DFT-r2SCAN run on Co2MoGa (P4/mmm) (remark: metallic, and in good metals electrons carry most of the heat) finished: bulk over shear modulus = 1.66, longitudinal sound speed = 5.75 km/s, transverse sound speed = 3.33 km/s, mean sound speed = 3.69 km/s, Debye temperature = 474 K, minimum lattice thermal conductivity = 1.3 W/(m K)
r2SCAN+U+rVV10 run on KNa2VBr6 (R3) finished: magnetisation = 0.078 T
r2SCAN+rVV10 run on C2H6N8O3Pb (P21/c) finished: distance to the next valence band = 0.00 eV
DFT-r2SCAN run on PdSb2O4 (P4/ncc) finished: states at the Fermi level = 0.11 per eV per atom
r2SCAN+U run on Fe4O3F5 (Cmcm) finished: bulk modulus = 147 GPa
r2SCAN+rVV10 run on C36H44 (P-1) finished: bulk modulus = 14 GPa
r2SCAN+U run on SrSnVO5 (C2/c) finished: sizes of spin moments (with spin-orbit coupling, V) = 0.72 μB
DFT-r2SCAN run on Au2PdAl (Fmmm) finished: plasma frequency = 5.53 eV, rms Fermi velocity = 8.03 ×10⁵ m/s, resistivity times mean free path = 13.7 ×10⁻¹⁶ Ω m², lowest plasma frequency = 4.91 eV, highest plasma frequency = 6.43 eV, resistivity times mean free path along best axis = 11.0 ×10⁻¹⁶ Ω m²
DFT-r2SCAN run on MgAg2Al (Fm-3m) finished: energy of formation = -0.16 eV/atom
r2SCAN+rVV10 run on Sr2BiMnSe5 (Cmc21) finished: magnetisation = 0.19 T, spin polarisation at Fermi level = 100 %
r2SCAN + SOC run on CaAgScS3 (Cmcm) finished: valence spin splitting = 0.00 meV, valence spin splitting coefficient α = 0.00 eV Å, conduction spin splitting = 0.00 meV, conduction spin splitting coefficient α = 0.00 eV Å
DFT-r2SCAN run on Sr2Pt4Si3 (I-4m2) finished: states at Fermi level with spin-orbit coupling = 0.58 per eV per atom